[DFT (PBEsol)] Au [Fm-3m], Mo on Au's site at the 1/2⟨110⟩ 60° dislocation, Burgers vector 1/2⟨110⟩, line along ⟨110⟩, glide plane (111), one defect per 8.7 Å of line: bulk value of the shortest Mo bond length = 2.84 angstrom, Löwdin atomic charge on Mo (bulk) = -0.16 e, Hirshfeld-projected atomic moment of molybdenum at a bulk site, away from the dislocation = 0.86 μ_B
[DFT (r2SCAN)] Mo_i in amorphous MgAl2O4, charge state +2, ground-state site in each structural model, averaged over models (remark: this method missed its lab check; a learned potential made the glass): d_min(Mo–X), X = any neighbouring atom = 2.09 angstrom